Simulation summary

formula & system & method & remark & bond distance R_O–O [angstrom] & ω_max of the defect (harmonic, host fixed) [cm⁻¹] & mean Bader charge on those oxygen atoms [e] \\
\hline
oxygen interstitial (O_i) in low-density amorphous InGaZnO4, density 5.24 g/cc & charge 0, as a peroxide ion, with O bonded to Ga at 1.91 Å, Ga at 1.95 Å, and O bonded to In at 2.17 Å & DFT-r2SCAN & a learned potential made the glass & 1.493 & 857 & -0.71 \\